{"formula": "interstitial O at the asymmetric 35.4° grain boundary (1 -4 1)/(-11 -4 5) (Σ27) in fcc Ir", "case": "site ranked 2 of 123 from the most stable by a learned potential, 1.06 solute atoms per nm²", "xc": "DFT-r2SCAN", "remark": "not checked against measurements; the solute changed the boundary's structure", "impurity segregation energy from the most stable site in the iridium bulk (negative if the impurity is bound) [eV]": -2.52}